DFT results

Formula, Symmetry, Functional, Average QTAIM atomic volume of La [Å3], Average QTAIM atomic volume of Hf [Å3], Average QTAIM atomic volume of Ni [Å3], Average QTAIM atomic volume of Al [Å3]
LaHfNi2Al4, Amm2, DFT (r2SCAN), 20.8, 17.4, 24.6, 12.8